1. (101)-oriented alpha-cristobalite SiO2 with 4.9 Q3 Si-OH surface sites per nm², band of the bend of OH bonded to Si (mixed with the Si-O stretch of OH bonded to Si; one mode per cell) at the reacting site after the step O-MoCl3(OH)* + H2O → O-MoCl2(OH)2* + HCl (earlier: MoCl5 binds at O-H and loses Cl as HCl, then H2O replaces the grafted group's Cl with OH, releasing HCl), lateral cell size 1.6 nm²: r2SCAN+rVV10 (remark: such values missed their lab check in r2SCAN+rVV10; the product may have lower forms) ω_harm 1010 1/cm